CH<sub>3</sub>CH(CH<sub>3</sub>)NCHCH<sub>3</sub> adsorbed on Al/Cu-terminated θ-CuAl<sub>2</sub> (101) slab / rev-vdW-DF2 / ΔZPE of adsorption: 0.03 eV / net charge of the adsorbed species by Bader analysis: -1.37 e / change in work function due to adsorption of one adsorbate per 1.41 nm²: -0.33 eV / highest adsorbate normal-mode frequency (harmonic approximation): 3026 cm^-1
the reaction NiCl2(g) → Ni(s) + Cl2(g) / CCSD(T) with measured sublimation enthalpies / ΔH_298K for the reaction: 0.78 eV
gaseous RhF2(NH2), name: amidodifluororhodium / G0W0@ωB97X-D3(BJ)//ωB97X-D3(BJ) (remark: not checked against measurements; a ground state's spin is unsure) / ionization energy of occupied level 7, counted from the highest, degenerate levels grouped: 11.7 eV / ionization energy of occupied level 8, counted from the highest, degenerate levels grouped: 13.0 eV / ionization energy of occupied level 9, counted from the highest, degenerate levels grouped: 13.6 eV / ionization energy of occupied level 10, counted from the highest, degenerate levels grouped: 13.7 eV / ionization energy of occupied level 11, counted from the highest, degenerate levels grouped: 14.0 eV / ionization energy of occupied level 12, counted from the highest, degenerate levels grouped: 14.4 eV
wurtzite AlN [P63mc], Li on Al's site, charge +1, spin 3/2, about C3v symmetry, nucleus: Al with 4 N at 1.87 to 1.91 Å, 3.14 Å from the atom with the most spin, mean of 3 alike / DD-PBE0 on HSE06 geometries (remark: the isotropic part lacks core polarization) / a<sub>iso</sub>(²⁷Al): -2.24 MHz / ²⁷Al dipolar hyperfine coupling b (A<sub>∥</sub> = a<sub>iso</sub> + 2b): 0.34 MHz
(2×1) Si(100) with one chlorine atom chemisorbed on each atom of the surface dimers, etch step (*Si)2(*SiCl)SnCl → the surface without it + SnCl2(g) (SnCl2 leaving, with its neighbour's Cl; Sn in place of the reacting Si atom), 1.18 nm² cell / rev-vdW-DF2//r2SCAN+rVV10 (remark: r2SCAN+rVV10 missed its lab check on desorption; for the first to leave a perfect terrace; other bonds change too) / reaction energy to separated products: 3.85 eV / desorption energy of the gas-phase product: 0.64 eV
gas-phase TS for protolytic formation of VO(HCOO)Cl<sub>2</sub> from VOCl<sub>3</sub> and HCOOH with release of HCl, singlet path / ωB97X-D3(BJ) / breaking V–Cl bond length: 2.71 Å / MBO of the breaking V–Cl bond: 0.42 / breaking H–O bond length: 1.52 Å / MBO of the breaking H–O bond: 0.18 / distance between the V and O atoms of the bond being made: 1.85 Å / Mayer bond index for the forming V-O bond: 0.72
antipolar orthorhombic (Pbca) HfO2 with Ti on 12.5% of the cation sites, clamped to the polar phase's (111) plane at -2% biaxial strain, in its own lowest orientation, one quasi-random Hf28Ti4O64 cell / HSE06 on r2SCAN+rVV10 geometries (remark: not checked against measurements) / theoretical energy gap (counting any defect levels): 4.7 eV
α-cristobalite SiO2(101) with 4.9 Si-CH3 per nm², recoil ejection of Si(CH3) from the surface, kick along the outward normal to the group Si(CH3) as a whole, which has 3 Si-O bonds to the surface and whose Si lies 2.42 Å below the highest atom, 1.63 nm² cell at 0 K, one trajectory after a recoil of 27.35 eV / r2SCAN molecular dynamics / potential energy change ΔV at 4.89 fs along the trajectory: 2.94 eV / potential energy change ΔV at 9.84 fs along the trajectory: 7.69 eV / potential energy change ΔV at 15.82 fs along the trajectory: 12.05 eV / potential energy change ΔV at 23.05 fs along the trajectory: 14.56 eV / potential energy change ΔV at 31.38 fs along the trajectory: 15.90 eV / potential energy change ΔV at 220.41 fs along the trajectory: 16.02 eV
monoclinic ZrO<sub>2</sub> [P2<sub>1</sub>/c], Cr-on-Zr substitution (CrZr), charge 0, spin 1, about C1 symmetry, nucleus: O with 1 Cr at 1.80 Å and 2 Zr at 2.15 to 2.20 Å, 1.8 Å from the atom with the most spin / DD-PBE0 on HSE06 geometries / ¹⁷O isotropic hyperfine coupling constant: 4.88 MHz / A<sub>dip</sub>(¹⁷O) (A∥ = A<sub>iso</sub> + 2A_dip): -5.90 MHz / nuclear quadrupole coupling constant of ¹⁷O: -3.10 MHz / net spin within the atom's Voronoi cell: -0.023 electrons
monoclinic ordered In<sub>0.125</sub>Al<sub>0.875</sub>N [Cm], Pt-on-Al substitution (PtAl), an ordered alloy, on the 2a site with 4 N neighbours at a mean 1.91 Å / DD-RSH-CAM / nearest-neighbor Pt-N distance (charge state 0): 2.11 Å / displacement of Pt from the lattice site in charge state 0: 0.04 Å / nearest-neighbor Pt-N distance (charge state -1): 2.14 Å / displacement of Pt from the lattice site in charge state -1: 0.12 Å / nearest-neighbor Pt-N distance (charge state -2): 2.08 Å / displacement of Pt from the lattice site in charge state -2: 0.47 Å
amorphous In-Ga oxide (In:Ga = 1:1), In atom (bonded to 6 O at 2.04 to 2.39 Å), defect-free, quenched sample 7 / r2SCAN (remark: such values missed their lab check, which had only other elements; a learned potential made the glass) / C_Q(¹¹⁵In): 260 MHz / quadrupolar asymmetry parameter η<sub>Q</sub>: 0.18
amorphous ternary oxide containing indium and zinc in a mole ratio of 1 to 3, O atom (bonded to 1 In and 3 Zn at 1.95 to 2.14 Å), defect-free, quenched sample 6 / HSE06 on r2SCAN geometries (remark: such values missed their lab check; a learned potential made the glass) / ¹⁷O C_Q: -2.61 MHz
adsorbate-free Nb(110) surface, ordered monolayer of the thiol C4H10S (R-SH → RS* + ½ H2, R = butyl), 3.72 molecules per nm², 2 per cell / BEEF-vdW on rev-vdW-DF2 geometries (remark: this kind of calculation missed its lab check; such changes were mostly too negative) / work function shift relative to the uncoated surface: -1.79 eV
reactant complex of the gas-phase abstraction Cu(P(CH3)3)Cp + O → Cu(P(CH2)(CH3)2)Cp + OH, triplet / ωB97X-D3(BJ) / r(C–H) of the scissile bond: 1.10 Å / C-H Mayer bond order (bond broken by the reaction): 0.93 / oxygen–hydrogen distance for the bond that the reaction forms: 2.71 Å / MBO(O–H) for the bond formed during the reaction: 0.00
Al(N(CH3)2)2(Me-amd) adsorbed on Al-terminated RuAl(100), Me-amd: N,N'-dimethylacetamidinate / detailed balance with unit sticking on r2SCAN+rVV10//rev-vdW-DF2 (remark: the same calculation in rev-vdW-DF2 missed its lab check on binding energies) / log10(k<sub>des</sub>/s⁻¹) at 300 °C: -2.0 / log10(k<sub>des</sub>/s⁻¹) at 400 °C: 1.8
Ti<sub>3</sub>AlC(001)/a-HfO<sub>2</sub>/Ti<sub>3</sub>AlC(001) stack, Ti atom (bonded to 1 N at 2.01 Å, 1 O at 2.01 Å, 1 C at 2.08 Å and 2 Al at 2.89 to 3.11 Å; bonded to the added N; in the electrode's outer plane) at interstitial N (0.3 Å outside the electrode's outer plane) in a stack / LAK ΔSCF on r2SCAN geometries (remark: atoms' shifts narrowly missed their lab check; one small model of the interface; the stack's own moments are left out) / Ti 2p3/2 core-electron binding energy (CEBE) from the Fermi level, with one-line calibration to experiment: 454.79 eV / Ti 2p XPS peak shift on the binding-energy scale, measured from the mean position inside the defect-free electrode: 0.62 eV
adsorbed H<sub>2</sub> reacting with adsorbed Cl to give adsorbed HCl and adsorbed H on Si-terminated HfSi(210) (axes b < c < a) / harmonic transition-state theory on r2SCAN+rVV10//rev-vdW-DF2 (remark: the same calculation in rev-vdW-DF2 missed its lab check on barriers; freeing the products takes more than this barrier; a reactant or product has no intact minimum) / log10 k<sub>fwd</sub> (s⁻¹ per site, unit coverages) at 200 °C: -3.1 / log10 k<sub>fwd</sub> (s⁻¹ per site, unit coverages) at 300 °C: -0.3 / log10 k<sub>fwd</sub> (s⁻¹ per site, unit coverages) at 400 °C: 1.6
chlorinated rutile TiO2(110), with 2.6 terminal Cl and 2.6 bridging Cl per nm², O atom (bonded to H and C; donating an H bond to O) of intact adsorbed HCOOH, coverage 0.87 per nm² / PBEsol ΔSCF on r2SCAN+rVV10 geometries (remark: not checked against measurements) / change in oxygen 1s binding energy from that of oxygen bonded to hydrogen and carbon in HCOOH vapor: -1.07 eV
reaction Ni(CH2CHCH2)Cp(g) + 5 AlH3(N(CH3)3)(g) → NiAl3(s) + AlH2Cp(g) + AlH2(CH2CHCH2)(g) + 5 N(CH3)3(g) + 11/2 H2(g) / r2SCAN+rVV10//rev-vdW-DF2 (remark: this method missed its lab check, putting depositions too far uphill) / electronic energy change of the reaction, ΔE: -0.45 eV / Gibbs free energy of reaction at 200 °C and 1 bar partial pressure of each gas: -4.74 eV / Gibbs free energy of reaction at 300 °C and 1 bar partial pressure of each gas: -5.56 eV / Gibbs free energy of reaction at 400 °C and 1 bar partial pressure of each gas: -6.38 eV
ordered Hf<sub>0.5</sub>Zr<sub>0.5</sub>O<sub>2</sub> [Pc], complex of an Al-on-Zr substitution and the O vacancy (AlZr–VO), polar orthorhombic phase, Hf and Zr in alternate (001) planes, charge 0, spin 1/2, on the O site with 2 Hf and 2 Zr at a mean 2.19 Å, about C1 symmetry, nucleus: O with 2 Hf at 2.04 to 2.17 Å and 1 Zr at 2.11 Å, 3.5 Å from the atom with the most spin / HSE06 / smallest-magnitude principal value of the ¹⁷O hyperfine tensor: -3.72 MHz / principal component of A(¹⁷O) with the second-largest magnitude: -3.80 MHz / largest-magnitude principal value of the ¹⁷O hyperfine tensor: -10.0 MHz / core spin-polarisation contribution to A<sub>iso</sub>(¹⁷O): 1.49 MHz
polar Pca2₁ ZrO<sub>2</sub> with cation-site Y and anion-site Cl fractions of 3.12% and 1.56% respectively, stress-free, one quasi-random Zr31YO63Cl cell, uniform polarization reversal through the tetragonal structure / LDA (remark: not checked against measurements) / switching barrier E<sub>b</sub>: 45.2 meV per formula unit / energy of the switched state relative to the initial state, with the dopant sites unchanged: 5.6 meV per formula unit / half the switched polarization along c: 55.3 μC cm⁻²
amorphous ternary oxide containing indium and gallium in a mole ratio of 2 to 1, O atom (bonded to 3 In and 1 Ga; 3.75 Å from the defect) at an O vacancy holding one H (charge +1; as H on metal; the missing O was bonded to 4 In; nearest metals In at 2.1 Å, In at 2.1 Å, In at 2.4 Å, In at 2.5 Å and Ga at 3.4 Å) / HSE06 on r2SCAN geometries (remark: such values missed their lab check; a learned potential made the glass) / ¹⁷O C_Q: 2.10 MHz
amorphous In-Ga oxide (In:Ga = 3:1), O atom (bonded to 4 In; 2.63 Å from the defect) at an O vacancy holding two H (charge +2; as one H on metal and a hydroxyl; the missing O was bonded to 3 In and 1 Ga; nearest metals In at 2.1 Å, Ga at 2.2 Å, In at 2.2 Å, In at 2.5 Å and In at 3.4 Å) / LAK on r2SCAN geometries (remark: such values missed their lab check; a learned potential made the glass) / ¹⁷O C_Q: -2.77 MHz
the reaction SiH(CH3)3* → Si(CH3)3* + H* on Mo(110) precovered with 8.0 Cl per nm², 1.12 nm² cell / r2SCAN+rVV10//rev-vdW-DF2 (remark: the same calculation in rev-vdW-DF2 missed its lab check on clean surfaces' barriers; the layer rearranges into a higher form than its reference, and a lower one may exist) / forward barrier E<sub>a</sub>,fwd, referenced to the adsorbed reactant: 0.58 eV / TS energy vs. gas-phase reactant: 0.19 eV